Calculated properties

Compound  Symmetry  System  Functional  Remark  Result
Br2Cl2In2Se  #69  -  SCAN+rVV10  -  me* 0.62 m_0
Mg4S2SeTe  Pm  -  PET-OMat-S (machine-learned potential)  -  incompressibility 45 GPa
CNNb2Ta2  #164  -  PBEsol  -  electronic density of states near the Fermi level (within about 0.2 eV) 0.374 states/eV per atom; isotropic shear modulus μ (Hill approximation) 128.3 GPa; E_VRH 331.0 GPa; elastic stiffness constant C11 458.9 GPa; elastic stiffness constant C12 156.1 GPa; elastic stiffness constant C13 166.6 GPa
Ba2LiPd  #160  -  r2SCAN  doubtful: differences from other cells or methods may come from unequal k-meshes, smearings or other settings  lowest optical phonon frequency at Γ (imaginary shown as negative) 43.56 cm^-1
AsGe3P2  #12  -  HSE12  -  computed band gap 0.00 eV
CaFHO  #160  -  HSE06  -  computed band gap 6.69 eV
tetragonal PbTiO3  P4mm  -  HSE06  -  computed direct band gap 4.009 eV
β-yttrium trialuminide  -  -  PET-OMat-S (machine-learned potential)  -  total energy with respect to the P63/mmc structure 0.24 meV atom⁻¹
LaScNi2Ga2  P-3m1  -  SOGGA  -  volume per atom 17.6 Å^3/atom
AsB3N2  #21  -  PET-MAD-S 1.6 (machine-learned potential)  -  θD from elastic constants 1085 K
Na3MoO3F3  R3  -3% biaxial strain in the (0001) plane  r2SCAN  without LO-TO splitting  highest phonon wavenumber at q = 0 (without LO–TO splitting) 932 cm^-1
NTaTi  #157  -  r2SCAN  -  ρ_calc 10.59 g/cm^3; mean nearest-neighbor separation 2.110 Å; lattice parameter a 5.230 Å; unit cell dimension c 4.822 Å; avg. NN distance at the Ti site (3 neighbors) 2.089 Å